First-principles data

Crystal; Symmetry; Case; Method; Remark; Result
AgHg2TlS4; I-42m; cadmium substitutional on silver, sublattice concentration 1/4; r2SCAN+rVV10+SOC; -; calculated occupied-unoccupied gap 0.000 eV
(001)-oriented Pt5P2 surface; C2/c; 7.3 Å thick film; HSE06; -; calculated energy band gap 0.00 eV
(110)-oriented Sc3Ru2Cu surface; P4/mmm; 9.1 Å thick film; r2SCAN; -; E_surf 1.88 J/m^2
Hg3STe2; I-4m2; (100) surface, 6.7 Å film; r2SCAN; -; E_vac − E_CBM 4.50 eV
Mn3Ni; P6_3/mmc; -; PET-OMat-S (machine-learned potential); -; E_form -0.08 eV atom⁻¹
Ga4SnSb2Se; I-42m; tellurium substitutional on antimony, sublattice concentration 1/8; r2SCAN; doubtful; energy of substitution 0.23 eV
ScPt2Zn3; P6/mmm; titanium substitutional on scandium, sublattice concentration 1/6; r2SCAN; -; "a 5.084 Å; lattice parameter c 4.287 Å; average distance from the impurity site to the 6 nearest atoms 2.910 Å; change in average atomic volume -0.688 %"
MgCd2S2Se; Cm; -; DD-r2SCANH; -; "calculated maximum gap around the Fermi energy 3.096 eV; calculated occupied-unoccupied gap 3.096 eV"
BaPd2Al; Pmmn; -; r2SCAN; -; volume 23.9 A^3/atom
(100)-oriented CdZn4SeTe4 surface; Imm2; 6.4 Å thick film; PBEsol; -; E_surf 0.35 J/m^2
In2GaAl3Sb6; Pm; -; PBE0; -; "calculated maximum gap around the Fermi energy 1.765 eV; calculated occupied-unoccupied gap 1.765 eV"
Mg3ZnO4; C2/m; neutral Zn vacancy, 32-atom cell; r2SCAN; -; "calculated maximum gap around the Fermi energy 3.253 eV; calculated occupied-unoccupied gap 0.000 eV"
Pb2CdS2Se; I4/mmm; -; PBEsol; -; E_form -0.52 eV atom⁻¹
Na2CdGeO4; I-4; -; PBEsol; -; "a 5.138 Å; lattice parameter c 8.811 Å; theoretical density 4.212 g/cm3; mean nearest-neighbour (NN) spacing 1.959 Å; shortest nearest-neighbor distance 1.774 Å"
TiVO4; Pnc2; neutral vacant vanadium site, 24-atom supercell; r2SCAN; -; "DOS near E_F (about ±0.4 eV) 0.115 states/eV per atom; near-E_F spin polarization -50.73 %; total spin magnetic moment of the cell 1 μ_B; maximum spin magnetic moment on a single atom 0.402 μ_B"
Sc3Pt2In; P4/mmm; (101) surface, 12.6 Å film; HISS; -; DOS near E_F (about ±0.2 eV) 0.376 states/eV per atom